DFT results

Q: What does HSE06 on r2SCAN geometries give for a Zn atom (bonded to 4 O; to 5 O without the defect; 2.59 Å from the defect) at an O vacancy (charge +2; the missing O was bonded to 2 In and 2 Zn; nearest metals Zn at 2.0 Å, In at 2.2 Å, In at 2.5 Å, Zn at 2.6 Å and Ga at 3.1 Å) in InGaZnO₄ in the amorphous state (remark: such values missed their lab check; a learned potential made the glass; includes a lasting rearrangement of the glass)?
A: The ⁶⁷Zn quadrupole coupling constant (C_Q) is -15.8 MHz.